First-principles data

With DFT (r2SCAN), we obtain for a Co2La2O3Se2(103) slab (I4/mmm, No. 139) a surface energy of 0.78 J/m2.
Calculations on Li3Mg5GeSb3 (R3m) with DFT (r2SCAN) yield a shear modulus of 33 GPa and a Young's modulus of 78 GPa.